Q: What does DFT (r2SCAN) give for MgNb$_{2}$N$_{3}$ (11$\bar{2}$2) [P6$_{3}$/mcm]?
A: The work function is 3.89 eV.

Q: What does DFT (r2SCAN) give for Sr$_{2}$ScTaO$_{6}$ [P2$_{1}$/c]?
A: The κ$_{L}$ along a at room temperature (BTE, r2SCAN) is 3.24 W/mK, the lattice thermal conductivity along the b axis at room temperature (BTE, r2SCAN) is 3.53 W/mK, the phonon thermal conductivity along the c axis at room temperature from r2SCAN Boltzmann transport calculations is 3.29 W/mK, the phonon mean free path at 50% cumulative lattice thermal conductivity at room temperature (BTE, r2SCAN) is 17.7 nm, the directionally averaged lattice thermal conductivity κ$_{l}$ at room temperature for a monoisotopic composition (Peierls–Boltzmann equation, r2SCAN) is 3.37 W/mK and the τ$_{4ph}$⁻¹/τ$_{tot}$⁻¹ for heat-carrying modes (r2SCAN-BTE, T = 300 K) is 12.0 %.

Task: estimate the DFT (r2SCAN) result for Ta$_{3}$Mo [Immm].
Answer: mass density 15.28 g/cm^3, formation energy with respect to competing phases 7 meV per atom, cohesive energy per atom 7.49 eV atom⁻¹ and total density of states (TDOS) at E$_{F}$ 0.88 per eV per atom

Q: What does hybrid DFT (HSE06) give for pre-perovskite PbTiO$_{3}$?
A: The calculated bandgap is 3.61 eV.